First-principles data

crystal	space group	method	result
CoRhIr6	P4/mmm	r²SCAN	product of resistivity and electron mean free path along the least favourable axis 8.82 ×10⁻¹⁶ Ω m²
ScZr	Pnma	r²SCAN	product of resistivity and electron mean free path along the least favourable axis 26.5 ×10⁻¹⁶ Ω m²
Sr2CuAg3	Fmmm	r²SCAN	product of resistivity and electron mean free path along the least favourable axis 24.6 ×10⁻¹⁶ Ω m²
Sc4PdInAl2	R-3m	r²SCAN	product of resistivity and electron mean free path along the least favourable axis 22.3 ×10⁻¹⁶ Ω m²
Ta2NbIn	P4/mmm	r²SCAN	product of resistivity and electron mean free path along the least favourable axis 22.7 ×10⁻¹⁶ Ω m²
La2IrSn2	C2/m	r²SCAN	product of resistivity and electron mean free path along the least favourable axis 70.7 ×10⁻¹⁶ Ω m²
HfTi2Rh	Immm	r²SCAN	product of resistivity and electron mean free path along the least favourable axis 27.8 ×10⁻¹⁶ Ω m²
RuRh6Pt5	Immm	r²SCAN	product of resistivity and electron mean free path along the least favourable axis 5.92 ×10⁻¹⁶ Ω m²
Cu2MnCr3O8	R-3m	r2SCAN+U	product of resistivity and electron mean free path along the least favourable axis 279 ×10⁻¹⁶ Ω m²; transport spin polarisation 100 %
HfIrPdGa	I-4m2	r²SCAN	product of resistivity and electron mean free path along the least favourable axis 80.7 ×10⁻¹⁶ Ω m²
Ca2Ni7AlP3	I-4m2	r²SCAN	product of resistivity and electron mean free path along the least favourable axis 140 ×10⁻¹⁶ Ω m²
Ni3Se4	R-3m	r2SCAN+rVV10	product of resistivity and electron mean free path along the least favourable axis 29.9 ×10⁻¹⁶ Ω m²